First-principles data

compound & system & theory & remark & result \\
\hline
clean Ru(0001) & reaction Ta(NMe2)5 → Ta(NMe2)4* + NMe2* (Ta(NMe2)5 = pentakis(dimethylamido)tantalum) at a full inhibitor layer of bis(dimethylamino)dimethylsilane (bound by SiMe2(NMe2)2 → SiC6H17N2* + ½ H2; 1.9 per nm²), less one molecule per cell,, A = 1.57 nm² per cell & rev-vdW-DF2//r²SCAN+rVV10 & not checked against measurements; the inhibitors move aside, over an unknown barrier & reaction energy from the separated reactants to the adsorbed products -0.86 eV \\
reaction Mo((CH3)3CN)2(N(CH3)2)2* + O* → Mo(CH3C(CH2)(CH3)N)((CH3)3CN)(N(CH3)2)2* + OH* on Mo(110) & - & r²SCAN+rVV10//rev-vdW-DF2 & this method puts whole depositions too far uphill & energy of reaction with all species adsorbed separately 0.67 eV \\
bare W(110) & reaction MoCl5 → MoCl5* (between the inhibitors) at a full inhibitor layer of butylamine (bound by BuNH2 → C4H10N* + ½ H2; 6.1 per nm²), less one molecule per cell,, 1.48 nm² cell & optB88-vdW//r²SCAN+rVV10 & not checked against measurements & reaction energy from the separated reactants to the adsorbed products -2.40 eV \\
the reaction Mo(NH2)F5* → Mo(NH2)F4* + F* on Mo/N-terminated β-Mo2N(001) & - & r²SCAN+rVV10//rev-vdW-DF2 & this method puts whole depositions too far uphill; may include the slab's own magnetism & energy of reaction with all species adsorbed separately -2.30 eV \\
CHOH(a) → COH(a) + H(a) on the Ir(111) facet & - & r²SCAN+rVV10//rev-vdW-DF2 & not checked against measurements & energy of reaction with all species adsorbed separately -0.77 eV \\
α-quartz SiO2(0001) surface with 9.7 F atoms/nm² & etch step (*O)SiF3 + HF(g) + HF(g) → *OH + HF(g) + SiF4(g) (HF breaking the last Si-O back bond, with a second HF as the proton's relay; once the site has reacted with 1 HF), simulation cell of 1.44 nm² & HSE06-D3(BJ)//r²SCAN+rVV10 with a CCSD(T) cluster correction & not checked against measurements & relative energy of the separated products (separated reactants = 0) -0.09 eV; reaction energy ΔE_r (free reactants to adsorbed products, desorption excluded) -0.83 eV; energy change on desorption of both gaseous product molecules 0.73 eV \\
amorphous HfO2 with 6.7 OH per 100 Å² of surface & reaction O-H* + Hf(NMe2)4 → O-Hf(NMe2)3* + HNMe2 (Hf(NMe2)4 = tetrakis(dimethylamido)hafnium) at a full inhibitor layer of trichloro(propyl)silane (bound by Si(nPr)Cl3 + H* → SiC3H7Cl2* + HCl; 2.5 per nm²), less one molecule per cell,, A = 1.19 nm² per cell & optB88-vdW//r²SCAN+rVV10 & not checked against measurements; a surface atom is drawn up, over an unknown barrier; one patch of a glass that a learned potential made & reaction energy from the separated reactants to the adsorbed products -1.62 eV; overall energy change of reaction from isolated reactants to isolated products -0.74 eV \\
the reaction HF* → F* + H* on Rh(111) precovered with 11.9 O per nm² & 1.01 nm² cell & optB88-vdW//rev-vdW-DF2 & not checked against measurements & energy of reaction with all species adsorbed separately 0.73 eV \\
CHC* decomposition to C2* + H* on the Si termination of C49-TiSi2(021) in the a < c < b cell setting & - & r²SCAN+rVV10//rev-vdW-DF2 & not checked against measurements & energy of reaction with all species adsorbed separately 0.26 eV \\
H2O* dissociation into OH* and H* on the Si-terminated (112) surface of tetragonal MoSi2 with 12.1 preadsorbed O atoms per nm² & in-plane cell area 1.24 nm² & RPBE//rev-vdW-DF2 & not checked against measurements; the surface itself rearranges; the layer rearranges into a higher form than its reference, and a lower one may exist; the layer has a lower arrangement that the search missed; may include a further rebuilding of the surface & energy of reaction with all species adsorbed separately -0.86 eV \\
hydroxylated m-ZrO2(-111), bridging OH coverage 4.5 nm⁻² & reaction Ru(EtCp)(NC4H4) → Ru(NC4H4)* + EtCp* (Ru(EtCp)(NC4H4) = (ethylcyclopentadienyl)(pyrrolyl)ruthenium), A = 1.33 nm² per cell & r²SCAN+rVV10 & not checked against measurements & reaction energy from the separated reactants to the adsorbed products 1.16 eV \\
the reaction CH2C(O)N* → CH2* + NCO* on Cu(111) & - & RPBE//rev-vdW-DF2 & not checked against measurements & energy of reaction with all species adsorbed separately -0.51 eV \\
amorphous Si3N4 surface with 4.3 F atoms and 4.3 NH groups per nm² & reaction N-H* + RuO4 → N-RuO3(OH)*, A = 1.16 nm² per cell & rev-vdW-DF2//r²SCAN+rVV10 & not checked against measurements; a structure isn't fully relaxed; its edge-sharing tetrahedra may be unusually reactive; one patch of a glass that a learned potential made; the slab has a lower form & reaction energy from the separated reactants to the adsorbed products 0.64 eV \\
hydrogen-terminated silicon (111) with one Si-H bond per top-layer atom & etch step (*Si)GeI3 → *SiI + GeI2(g) (GeI2 leaving), simulation cell of 1.15 nm² & r²SCAN+rVV10 & this method missed its lab check on desorption & reaction energy to separated products 0.75 eV \\
amorphous Al2O3 with 7.2 OH per 100 Å² of surface & reaction O-H* + MoCl5 → O-MoCl4* + HCl at a full inhibitor layer of acetylacetone (enol) (bound by Hacac + OH* → C5H7O2* + H2O; 3.6 per nm²), A = 1.11 nm² per cell & HSE06-D3(BJ)//r²SCAN+rVV10 & not checked against measurements; a surface atom is drawn up, over an unknown barrier; one patch of a glass that a learned potential made; the slab has a lower form & reaction energy from the separated reactants to the adsorbed products -0.61 eV; overall energy change of reaction from isolated reactants to isolated products -0.27 eV \\
amorphous WO3 with 4.1 OH per nm² (a model of tungsten's native oxide) & reaction O-[C5H13O2Si]* + Hf(NMe2)4 → O-Hf(NMe2)3* + [C5H13O2Si]NMe2 (Hf(NMe2)4 = tetrakis(dimethylamido)hafnium) at a full inhibitor layer of trimethoxy(propyl)silane (bound by Si(nPr)(OMe)3 + H* → SiC5H13O2* + CH4O; 2.0 per nm²), 1.46 nm² cell & HSE06-D3(BJ)//r²SCAN+rVV10 & not checked against measurements; its electronic state is in doubt; one patch of a glass that a learned potential made & overall energy change of reaction from isolated reactants to isolated products -0.30 eV \\
reaction of adsorbed RuH2(PF3)4 with adsorbed H to form adsorbed RuH(PF3)4 and adsorbed H2 on the Al-terminated (100) facet of RuAl & - & RPBE//rev-vdW-DF2 & this method puts whole depositions too far uphill & energy of reaction with all species adsorbed separately -0.57 eV \\
the reaction SiH3Br* → SiH2Br* + H* on Si-terminated TaSi2(10-12) & - & RPBE//rev-vdW-DF2 & not checked against measurements & energy of reaction with all species adsorbed separately -0.72 eV \\